LAK on r2SCAN geometries run on amorphous Ga-Zn oxide (Ga:Zn = 5:1), Ga atom (bonded to 4 O; 3.56 Å from the defect) at interstitial H (charge -1; as a hydroxyl; nearest metals Ga at 2.4 Å, Ga at 2.6 Å, Ga at 2.7 Å, Zn at 3.0 Å and Ga at 3.2 Å) (remark: such values missed their lab check; a learned potential made the glass; metals trap two of the electrons; the sign means little, as η is near 1) finished: ⁷¹Ga quadrupolar coupling constant C_Q = -7.1 MHz
HSE06 on r2SCAN geometries run on Ga-Zn-O in the amorphous phase (Ga:Zn at. ratio 1:1), Ga atom (bonded to 4 O; 3.24 Å from the defect) at an O vacancy (charge +2; the missing O was bonded to 1 Ga and 3 Zn; nearest metals Ga at 2.1 Å, Zn at 2.7 Å, Zn at 2.8 Å, Zn at 2.9 Å and Ga at 3.2 Å) (remark: such values missed their lab check; a learned potential made the glass; includes a lasting rearrangement of the glass) finished: ⁷¹Ga quadrupolar coupling constant C_Q = -8.4 MHz
DFT-r2SCAN run on amorphous In-Ga oxide (In:Ga = 1:5), Ga atom (bonded to 5 O at 1.86 to 2.20 Å), defect-free, quenched sample 4 (remark: such values missed their lab check; a learned potential made the glass) finished: ⁷¹Ga quadrupolar coupling constant C_Q = -27.0 MHz, quadrupolar asymmetry = 0.60
DFT-r2SCAN run on amorphous Ga2O3, Ga atom (bonded to 4 O; to 5 O without the defect; 2.05 Å from the defect) at an O vacancy (charge 0; the missing O was bonded to 3 Ga; nearest metals Ga at 1.5 Å, Ga at 1.6 Å, Ga at 2.1 Å, Ga at 3.2 Å and Ga at 3.4 Å) (remark: such values missed their lab check; a learned potential made the glass) finished: ⁷¹Ga quadrupolar coupling constant C_Q = 25.4 MHz, quadrupolar asymmetry = 0.65
HSE06 on r2SCAN geometries run on In-Ga-O in the amorphous phase (In:Ga at. ratio 1:2), Ga atom (bonded to 5 O; 2.84 Å from the defect) at an O vacancy holding one H (charge +1; as H on metal; the missing O was bonded to 1 In and 2 Ga; nearest metals Ga at 1.9 Å, In at 2.3 Å, Ga at 2.5 Å, Ga at 2.8 Å and Ga at 3.5 Å) (remark: such values missed their lab check; a learned potential made the glass) finished: ⁷¹Ga quadrupolar coupling constant C_Q = 10.1 MHz
HSE06 on r2SCAN geometries run on In-Ga-O in the amorphous phase (In:Ga at. ratio 1:1), Ga atom (bonded to 4 O; to 5 O without the defect; 2.31 Å from the defect) at an O vacancy holding one H (charge +1; as H on metal; the missing O was bonded to 3 Ga; nearest metals Ga at 1.7 Å, Ga at 2.0 Å, Ga at 2.3 Å, Ga at 3.3 Å and In at 3.5 Å) (remark: such values missed their lab check; a learned potential made the glass) finished: ⁷¹Ga quadrupolar coupling constant C_Q = -14.7 MHz
HSE06 on r2SCAN geometries run on Ga-Zn-O in the amorphous phase (Ga:Zn at. ratio 2:1), Ga atom (bonded to 5 O; to 4 O without the defect; 2.40 Å from the defect) at interstitial H (charge +1; as a hydroxyl; nearest metals Ga at 2.3 Å, Ga at 2.4 Å, Ga at 2.6 Å, Ga at 3.3 Å and Ga at 3.3 Å) (remark: such values missed their lab check; a learned potential made the glass) finished: ⁷¹Ga quadrupolar coupling constant C_Q = -11.3 MHz
DFT-r2SCAN run on amorphous indium gallium zinc oxide with an atomic ratio of In:Ga:Zn = 1:4:1, Ga atom (bonded to 4 O; 3.30 Å from the defect) at interstitial H (charge -1; as a hydroxyl; nearest metals Ga at 2.4 Å, In at 2.4 Å, Ga at 2.5 Å, Zn at 2.6 Å and Ga at 2.7 Å) (remark: such values missed their lab check; a learned potential made the glass; metals trap two of the electrons, and in HSE06 such forms are almost never as stable as charge +1; the sign means little, as η is near 1) finished: ⁷¹Ga quadrupolar coupling constant C_Q = 13.9 MHz, quadrupolar asymmetry = 0.99
LAK on r2SCAN geometries run on amorphous In-Ga-Zn oxide (In:Ga:Zn = 3:2:1), Ga atom (bonded to 4 O; to 6 O without the defect; 2.55 Å from the defect) at an O vacancy (charge 0; the missing O was bonded to 1 In, 2 Ga and 1 Zn; nearest metals Ga at 1.8 Å, In at 1.8 Å, Zn at 2.5 Å, Ga at 2.5 Å and Ga at 3.5 Å) (remark: such values missed their lab check; a learned potential made the glass) finished: ⁷¹Ga quadrupolar coupling constant C_Q = -19.6 MHz